With r²SCAN+rVV10, we obtain for K6PCl3 in R3, #146 a magnetic moment of 0.00 μB per atom.
Calculations on Rh3Zn2Ge in Cmcm, #63 with r2SCAN yield a cell volume per atom of 13.4 Å3/atom.
Calculations on Sm4N2Se3 in C2/m with r2SCAN (remark: 4f moments left out) yield a magnetic moment of 0.00 μB per atom.
Calculations on NdNi2Sb2 in Pnma with r2SCAN yield a formation energy from the elements of -0.68 eV atom⁻¹.
Calculations on Rh6PbGe4 in P-6m2, #187 with r2SCAN yield a calculated density of 10.80 g/cm3, a ΔE vs. competing phases of 24 meV atom⁻¹, a cohesive energy of 5.07 eV atom⁻¹ and a N(EF) of 0.48 per eV per atom.
With r2SCAN, we obtain for orthorhombic molybdenum hemicarbide a calculated density of 9.09 g/cm3, a ΔE vs. competing phases of -28 meV atom⁻¹, a cohesive energy of 6.42 eV atom⁻¹ and a N(EF) of 0.51 per eV per atom. As measured, it has a density of 9.18 g/cm³ (β, orthorhombic). As measured, Mo2C (β, hexagonal, P63/mmc) has a cohesive energy of 7.18 eV per atom (atomization energy from thermochemical data at 298 K).
With r2SCAN, we obtain for LaYHf2Be5 in P-3m1, #164 a calculated bandgap energy of 0.00 eV.
With learned potential, on a structure that it relaxed and DFT didn't, we obtain for the (101) surface of LaIr2Sn2 in P4/nmm a MLIP adsorption energy E_ads of C at the MLIP-relaxed geometry of 2.23 eV, an E_ads(CH3) from MLIP relaxation of 0.63 eV and a ΔE_ads(C) − ΔE_ads(CH3) (MLIP energies, MLIP-relaxed geometry) of 1.59 eV.